Rb (Im-3m): theory against experiment

Young's modulus
- calculated, DFT (PBEsol): 2.56 GPa
- calculated, WC: 7.78 GPa
- calculated, optB88-vdW: 6.29 GPa
- calculated, DFT-LDA: 2.62 GPa
- calculated, vdW-DF: 5.12 GPa
- calculated, r2SCAN+D3(BJ)+SOC: 2.81 GPa
- calculated, AM05: 2.49 GPa
- calculated, PBE+D4: 2.74 GPa
- calculated, r2SCAN meta-GGA: 2.5 GPa
- calculated, PBEsol+D3: 3.55 GPa
- calculated, revPBE: 2.16 GPa
- calculated, PET-OMat-S (machine-learned potential): 1.58 GPa
- calculated, r2SCAN+rVV10: 2.8 GPa
- calculated, rev-vdW-DF2: 2.76 GPa
- measured: 2.35 GPa (bcc)
- measured: 2.4 GPa
- measured: 2.3 GPa
- measured: 2.34 GPa